free-standing (110) slab of polar orthorhombic (Pca21) ZrO2 with 8 cation layers, polar along c, each face carrying 3 × 2 F in place of 3 O per 37 Å²
functional: r2SCAN+rVV10
remark: not checked against measurements; it may have no barrier to the lower form; only metastable
mean bond length of F bound to 4 cations (inside the film): 2.36 Å
mean Bader charge of F bound to 4 cations (inside the film): -0.81 e